Computed values

| Formula | Space group | Functional | Calculated band gap [eV] |
|---|---|---|---|
| TlCaSbBr₅Cl | No. 1 | ωB97X | 7.45 |